Calculated properties

bare (0001)-oriented Ru, band of the umbrella of CH3 bonded to three Ru (one mode per cell) at the reacting site after the step OMe* → O* + CH3* (earlier: OMe is adsorbed alone), lateral cell size 1.0 nm² by r2SCAN+rVV10 (remark: not checked against measurements; the product may have lower forms) -> per-cell infrared absorption intensity for light polarized normal to the surface 19 km/mol
wurtzite AlN, complex formed by a magnesium dopant on an aluminum site and a calcium dopant on an aluminum site (Mg_Al–Ca_Al), charge +1, spin 3/2, about Cs symmetry, nucleus: Al with 4 N at 1.85 to 1.95 Å, 4.08 Å from the atom with the most spin, mean of 2 alike by HSE06 (remark: a state with opposed spins is lower; the ground state is unsure; the isotropic part lacks core polarization) -> isotropic hyperfine parameter a for ²⁷Al -7.20 MHz, ²⁷Al dipolar hyperfine coupling b (A_∥ = a_iso + 2b) 0.31 MHz
h-BN (#194), complex formed by a magnesium dopant on a boron site and a carbon dopant on a boron site (Mg_B–C_B), experimental lattice constants, q = 0 by r2SCAN -> Bader charge on a single N atom at 1.0 Å from the defect centre -1.78 e, Bader charge on a single N atom at 1.9 Å from the defect centre -2.19 e, Bader charge on a single B atom at 2.2 Å from the defect centre 2.21 e, Bader charge on a single N atom at 2.2 Å from the defect centre -1.80 e, Bader charge on a single B atom at 2.3 Å from the defect centre 2.20 e, Bader charge on a single N atom at 2.4 Å from the defect centre -2.20 e
Br:CdSe in the wurtzite (P6₃mc) structure at [Br] = 2.4×10²⁰ cm⁻³, i.e. 1.39% of the Se sites, periodic doping, neutral charge state, lattice vectors held at pristine r2SCAN+rVV10 values, SOC off by TASK on r2SCAN geometries (remark: not checked against measurements) -> dopant scattering strength for electrons 0.56 eV from the band edge at scattering vector 0.30 Å⁻¹, as rms matrix element times cell volume 140 eV Å³
Hf0.5Zr0.5O2 with the monoclinic P21/c structure and 12.5% cationic substitution by Ti, epitaxially strained to the (111) plane of the polar phase at +2% biaxial strain, in its own lowest-energy orientation, single Hf14Zr14Ti4O64 SQS by HSE06 on r2SCAN+rVV10 geometries (remark: not checked against measurements) -> ΔE vs. polar Pca21 film -0.8 meV per formula unit
NbN (P-6m2), dissolved In, rich limits set by the pure elements or spontaneous vacancies, ignoring other compounds by PBEsol on r2SCAN geometries (remark: not checked against measurements) -> equilibrium interstitial diffusion activation energy Q in the Nb-rich limit, measured from its lowest-energy site 11.70 eV, equilibrium interstitial diffusion activation energy Q in the N-rich limit, measured from its lowest-energy site 14.36 eV
precursor complex in the gas-phase ligand metathesis of Hf(CH3O)4 with Zn(C2H5)2 giving Hf(C2H5)(CH3O)3 and Zn(C2H5)(CH3O), spin multiplicity 1 by r2SCAN-D4//ωB97X-D3(BJ) (remark: not checked against measurements) -> relative enthalpy ΔH at 298 K (isolated reactants taken as zero) -42.9 kJ mol⁻¹
amorphous 1:2:1 indium-gallium-zinc oxide, O atom (of those within 4 Å) whose 1s level changes most at an O vacancy (charge +2) by r2SCAN with a full core hole (remark: such values missed their lab check; a learned potential made the glass; some sites aren't minima in HSE06; some sites include a lasting rearrangement of the glass) -> normalized first moment of the O K-edge XAS over 528–548 eV (1 eV broadening, energy axis aligned to the experimental ZnO peak, highest of 34 sites) 538.99 eV, 1σ width of the distribution of O K-edge spectral centroids over 34 absorbing sites 0.26 eV, center of gravity of the O K-edge absorption between 528 and 548 eV, averaged over the 6 sites with 2 Ga and 1 Zn nearest neighbors (1 eV broadening, calibrated against the experimental ZnO peak) 538.67 eV, center of gravity of the O K-edge absorption between 528 and 548 eV, averaged over the 3 sites with 2 Ga and 2 Zn nearest neighbors (1 eV broadening, calibrated against the experimental ZnO peak) 538.48 eV, O K-edge NEXAFS centroid position (528 to 548 eV, broadened by 1 eV, energy axis calibrated on the experimental ZnO peak, mean of the 3 absorbing sites with a first coordination shell of 3 Ga) 538.73 eV, center of gravity of the O K-edge absorption between 528 and 548 eV, averaged over the 3 sites with 2 In and 1 Ga nearest neighbors (1 eV broadening, calibrated against the experimental ZnO peak) 538.35 eV
hydroxylated α-Al2O3(0001), with 15.3 bridging OH per nm², band of the bend of CH bonded to two C and Ru (mixed with the C-C stretch of CH bonded to two C and Ru; the 2nd highest in wavenumber of 5 such; 2 modes per cell) at the reacting site after the step O-H* + Ru(EtCp)2 → O-Ru(EtCp)* + EtCpH, 1.4 nm² cell by PBEsol (remark: such values missed their lab check in r2SCAN+rVV10; the product may have lower forms) -> intensity-weighted band centre (harmonic) 1180 1/cm
Si_3≡C• defect near the interface of SiO2 on the polar faces of 4H-SiC, 0.8 Å into the 4H-SiC from interface 2, the C face, (000-1), of 4H-SiC against SiO2, total charge 0, reaction: C-H + NH3 → C-NH2 + H2 by r2SCAN+rVV10 + transition-state theory with a kT/h prefactor (remark: one path at one site in one model; not checked against measurements) -> decadic logarithm of the forward rate constant in 1/s, corrected for zero-point energy, at 125 °C -46.0, decadic logarithm of the forward rate constant in 1/s, corrected for zero-point energy, at 400 °C -21.7, log10 of the reverse-reaction rate per second with zero-point vibrational energy correction, 125 °C -28.4, log10 of the reverse-reaction rate per second with zero-point vibrational energy correction, 400 °C -11.3
beta-Ga2O3 (C2/m), S on O's site next to a vacancy of Ga, on the Ga site with 4 O neighbours at a mean 1.84 Å and the O site with 3 Ga neighbours at a mean 1.87 Å, net spin 1 μB at charge +2 and 0 μB at charge +1, in a metastable form at charge +1 by HSE06 (remark: it has rearranged away from the named sites; one charge is never the lowest (negative U); the same atoms are lower as another defect) -> charge-state transition level (2+/+) referenced to the VBM 2.98 eV, charge-state transition level (2+/+) under the CBM 1.22 eV
Cl at an interstitial site in low-density amorphous InGaZnO4, ρ = 5.53 g cm⁻³, site-averaged by HSE06 + transition-state theory with r2SCAN prefactors (remark: a learned potential made the glass; not checked against measurements; a lower hop is often missed; one hop doesn't show how mobile it is) -> log10 Γ for the lowest-barrier hop of Cl to another site, Γ in s⁻¹, q = -1, 100 °C -0.2, log10 Γ for the lowest-barrier hop of Cl to another site, Γ in s⁻¹, q = -1, 250 °C 3.7, log10 Γ for the lowest-barrier hop of Cl to another site, Γ in s⁻¹, q = -1, 400 °C 5.8
amorphous HfO2 bearing 6.7 OH groups per square nanometer, O atom (bonded to S; accepting an H bond from O) of intact adsorbed SO2, adsorbate coverage of 0.84 per nm² by r2SCAN on r2SCAN+rVV10 geometries (remark: one small patch, and a learned potential made the glass) -> Bader effective charge of oxygen in the ground state -1.32 e, Q_Bader of O (final state, incl. core-hole charge) -0.75 e, Bader electrons gained by the adsorbate upon core-hole creation (overestimates the charge transfer) 0.31
4H-SiC (#186), complex formed by a vanadium dopant on a silicon site and a chlorine dopant on a carbon site, in the hh configuration (C on h, Si on h), M = 2 μB (q = 0) and 3 μB (q = -1), metastable structure at q = 0 by HISS (remark: the spin is unsure; depends on the cell's size) -> ΔQ (0/-1) 1.02 amu^½ Å, maximum atomic displacement between charge states 0 and -1 0.13 Å
single Au adatom on clean InAs(110) by HSE06//r2SCAN+rVV10 (remark: the same calculation in r2SCAN+rVV10 missed its lab check on barriers; the adatom is metastable, as it's lower once it enters or rearranges the surface; the saddle lies beneath the surface; the program warned about an electronic state) -> adatom migration barrier for hopping in the second most favourable direction 1.056 eV
CF2C(O)CC(CF3)O adsorbed on Rh(100) by RPBE//rev-vdW-DF2 (remark: the same calculation in rev-vdW-DF2 missed its lab check) -> E_f (vs. H2O(g), CH4(g), HF(g), H2(g)) 11.51 eV
gallium zinc oxide (amorphous, 5 Ga per 1 Zn), Zn atom (bonded to 4 O at 1.97 to 2.07 Å), defect-free, melt-quenched sample 4 by r2SCAN (remark: such values missed their lab check; a learned potential made the glass) -> nuclear quadrupole coupling constant C_Q of ⁶⁷Zn -11.5 MHz, asymmetry parameter of the nuclear quadrupole interaction 0.63
In2O3 in the amorphous phase, In atom (with a share of the trapped electrons; neighbours O at 2.15, 2.23, 2.26, 2.29 and 2.33 Å; nearest metal In at 3.05 Å; 2.22 Å from the defect) at an O vacancy holding one H (charge -1; as H on metal; the missing O was bonded to 4 In; nearest metals In at 1.9 Å, In at 2.2 Å, In at 2.4 Å, In at 2.4 Å and In at 3.4 Å) by r2SCAN (remark: a learned potential made the glass; it may ionize in a larger cell; metals trap two of the electrons, and in HSE06 such forms are almost never as stable as charge +1; includes a lasting rearrangement of the glass) -> change in s-orbital occupation in the atomic sphere relative to the same atom in the defect-free structure 0.09
interstitially incorporated O close to where an amorphous SiO2 film meets a single layer of MoS2, 0.1 Å into the monolayer MoS2 from interface 1, bonded to 1 S at charge 0, bonded to 1 S at charge -2 by HSE06+D3(BJ) (remark: one site in one model; one charge is only metastable; a charge may be bound only by the small cell; this method missed its lab check) -> E(0/-1) − E_v, 1L-MoS2 2.21 eV, ε(0/-1) below the CBM of monolayer MoS2 -0.09 eV, defect level (0/-1) above E_V of a-SiO2 4.91 eV, thermodynamic transition level (0/-1), energy below the conduction band minimum of amorphous SiO2 2.56 eV
Pca2₁ HfO2 with 6.25% La on cation sites and compensating vacancies on 1.56% of O sites, dopants filling adjacent cation planes perpendicular to the b axis in turn, stress-free Hf30La2O63 supercell, uniform ferroelectric switching through the tetragonal phase by HSE06 on r2SCAN+rVV10 geometries (remark: the tetragonal structure is distorted) -> calculated energy band gap (at the transition state) 5.54 eV
isolated slab with 6 metal-atom layers built from bulk non-polar Pbcn Hf0.5Zr0.5O2 in the (100) orientation, Miller indices referred to a 4.9 × 5.7 × 5.2 Å cell, alternating Hf and Zr planes, 1 O each replaced by 2 F per surface per 30 Å² cell by LDA on r2SCAN+rVV10 geometries (remark: not checked against measurements; the bare film is only metastable) -> ΔE per O → 2 F exchange vs. the bare slab (HF in, H2O out, negative if favorable) -2.873 eV
gas-phase adduct of RhCl(CO) with HBr preceding oxidative addition to form RhHBrCl(CO), triplet multiplicity by PW6B95-D3(BJ)//ωB97X-D3(BJ) (remark: not checked against measurements) -> relative enthalpy ΔH at 298 K (isolated reactants taken as zero) -46.1 kJ mol⁻¹
Cp adsorbates on NiAl(100) with Al termination, simulation cell of 1.0 nm² in the surface plane by RPBE//rev-vdW-DF2 (remark: not checked against measurements) -> E_f per adsorbate at 1.0 nm⁻² (average, referenced to CH4(g) and H2(g)) 5.27 eV, E_f per adsorbate at 2.0 nm⁻² (average, referenced to CH4(g) and H2(g)) 5.42 eV, E_f per adsorbate at 3.0 nm⁻² (average, referenced to CH4(g) and H2(g)) 5.54 eV, E_f per adsorbate at 4.0 nm⁻² (average, referenced to CH4(g) and H2(g)) 6.21 eV
near-interface Sn_In in an a-HfO2/a-In3GaZn2O8 stack, 2.4 Å into the amorphous In3GaZn2O8 from interface 2, at a site bonded to 6 O, Fermi level at the VBM of amorphous In3GaZn2O8, against grey Sn and tetragonal In by HISS (remark: one site in one model; a hybrid's energy for a metal is a doubtful reference; not checked against measurements) -> formation energy of the +1 charge state -2.96 eV